Calculated properties

formula, space group, method, result
Ti2RuNi2Si5, "P4/mmm, #123", DFT (r2SCAN), density 5.940 g cm⁻³; mean nearest-neighbour distance 2.518 Å; a 2.841 Å; length of lattice vector c 15.74 Å; average distance from the Si site to its first coordination shell 2.665 Å
Mn2Fe3Ni3, R-3m, MEAM (force field), elastic modulus C44 45.80 GPa; Poisson's ratio from the Hill-averaged bulk and shear moduli 0.345; v_L (polycrystal) 5.526 km s⁻¹; polycrystalline transverse sound velocity 2.687 km s⁻¹; elastic Debye temperature θ_D 396.2 K
Hf2Ti2Ge3, "C2/m, #12", SOGGA, E_f -0.57 eV per atom
GaAl4B3N8, "P3m1, #156", DFT (r2SCAN), hole effective mass m_h* harmonically averaged over directions 0.533 m0